Simulation summary

## rhombohedral LaAlO3 (R-3c), Si on La's site
r²SCAN with HSE06 band edges results
remark: this method missed its lab check on levels
zero phonon line (hole capture at charge -1): 3.26 eV
relaxation energy (hole capture at charge -1): 1.34 eV
mean phonon energy (hole capture at charge -1): 67 meV
classical barrier to nonradiative capture (hole capture at charge -1): 0.69 eV
emission width at 300 K (hole capture at charge -1): 0.76 eV

## Al4Sb3As (P-43m), Sn-for-As substitution (SnAs), an ordered alloy
r²SCAN+rVV10 with HSE06 band edges results
remark: this method missed its lab check on levels
zero phonon line (electron capture at charge 0): 1.02 eV